1. Ru(NH3)5(H2O)²⁺ (aq), singlet octahedral complex: B3LYP-D4/C-PCM with 12 explicit outer waters mean coordination bond length ⟨Ru–NH3⟩ 2.143 Å, average Ru–OH₂ bond length 2.211 Å, total number of HBs donated to the outer solvating waters 9, number of solute–outer water hydrogen bonds with the solute as acceptor 1